compound, space group, method, result, experimental value
zabuyelite (Li2CO3), C2/c, PET-OMAD-S (machine-learned potential), isotropic average of the lattice thermal conductivity tensor at 300 K 5.750 W/m-K; directionally averaged lattice thermal conductivity at 300 K without isotope scattering 5.783 W/m-K, thermal conductivity = 1.463 W/(m K) (solid)
tetragonal Al2Ni5La, "I4/mmm, tetragonal", PBEsol+DMFT, maximum long-time d-shell magnetic moment in the paramagnetic phase 0.054 μB; instantaneous d-shell moment (maximum over sites) 1.005 μB; m*/m_band 1.273, -